Calculated properties

compound & symmetry & functional & E$_{g}$^dir − E$_{g}$ (DD-r2SCANH) [eV] \\
\hline
Mg$_{3}$WN$_{4}$ & Pmn2$_{1}$, orthorhombic & DD-r²SCANH with spin-orbit coupling & 0.08 \\
Ca3Bi2Ge3O12 & Ia-3d & DD-r²SCANH with spin-orbit coupling & 0.00 \\
AgMgGaSe3 & I-42d & DD-r²SCANH with spin-orbit coupling & 0.00 \\
zinc-blende AlAs & F-43m & DD-r²SCANH with spin-orbit coupling & 0.93 \\